Calculated properties

monoclinic HfO2 (space group P21/c), Rh on Hf's site, net spin 3 μB at charge +2 and 2 μB at charge +1; DD-r2SCAN (remark: the same atoms are lower as another defect; the spin is unsure; a lower electronic state was found; the host also self-traps holes; such values missed their lab check); vertical optical ionization energy, hole to the valence band, initial charge state +2 2.05 eV
homoepitaxial Al adatom on fcc Al(311), ideal truncation of the bulk crystal; PBEsol + transition-state theory with an assumed prefactor (remark: the same calculation in r2SCAN missed its lab check; no saddle was resolved above the path's highest minimum; the saddle point is unconfirmed); log₁₀(D∥ / cm² s⁻¹) of the defect at 300 °C, parallel to [0-11] -5.2; log10 of the surface mass-transport diffusivity δD (cm³/s) at 100 °C along [0-11] -18.0; log10 of the surface mass-transport diffusivity δD (cm³/s) at 300 °C along [0-11] -15.4; log10 of the surface mass-transport diffusivity δD (cm³/s) at 400 °C along [0-11] -14.7
Al2O3/In0.5Ga0.5As(001) with the substrate ending in a cation plane, As vacancy (charge +3; 1.9 Å into the In0.5Ga0.5As from the interface; nearest its centre are H at 1.3 Å, In at 2.5 Å and In at 2.9 Å) in a stack; PBEsol on HSE06 geometries (remark: atoms' shifts narrowly missed their lab check; one small model of the interface; the alloy is an ordered stand-in; includes a wider rearrangement of the stack; a bond of the stack has broken); defect-induced As 3d BE shift without final-state effects (one atom 4.3 Å from the defect center, higher signed value of the 2 site types there) 0.88 eV; initial-state shift in the 2p binding energy of one aluminum atom caused by the defect centered 4.3 Å away 0.49 eV; initial-state shift in the 3d binding energy of one arsenic atom caused by the defect centered 4.4 Å away 0.58 eV
reaction Ir(chd)* → Ir(cyclo[CH2CHCHCHCHCH])* + H* on Ir(211), chd: 1,3-cyclohexadiene; RPBE//rev-vdW-DF2 (remark: this method puts whole depositions too far uphill); ΔE_rxn (species adsorbed separately) -0.48 eV
wurtzite AlN with 8.33% Mg and 8.33% Hf on the cation sublattice, (0001) film, biaxial strain ε = -3%, one Al40Mg4Hf4N48 quasirandom cell, no domain walls; GGA-PBEsol (remark: not checked against measurements); C11 374 GPa; C12 173 GPa; C13 121 GPa; C33 359 GPa; C44 83 GPa
CCHCHCHCCH2CH2CHO adsorbed on the Rh (111) facet; r2SCAN+rVV10//rev-vdW-DF2 (remark: the same calculation in rev-vdW-DF2 missed its lab check; some starts fell apart, so it may be short-lived; the slab's lower magnetic state isn't used); formation energy w.r.t. CH4(g) + H2O(g) + H2(g) 7.68 eV
alpha-quartz silicon dioxide, S_O-P_Si, net charge -1 e; r²SCAN (remark: such values missed their lab check; the frozen core may make Si's shifts 10 to 20% too large); Si 2p binding energy shift relative to defect-free bulk in the initial-state approximation (single atom 2.2 Å from the defect centre) -1.61 eV; Si 2p binding energy shift relative to defect-free bulk in the initial-state approximation (single atom 3.2 Å from the defect centre) -0.61 eV; Si 2p binding energy shift relative to defect-free bulk in the initial-state approximation (single atom 3.5 Å from the defect centre) -0.71 eV; Si 2p binding energy shift relative to defect-free bulk in the initial-state approximation (single atom 3.9 Å from the defect centre) -0.82 eV
Ga on In's site with added H near the interface of amorphous HfO2 on amorphous In2O3, 3.1 Å into the amorphous In2O3 from interface 1; r²SCAN (remark: one site in one model; not checked against measurements); energy of reaction for passivation, atoms referenced to H2 molecules, Fermi energy at midgap of a-In2O3 (negative = exothermic) -2.02 eV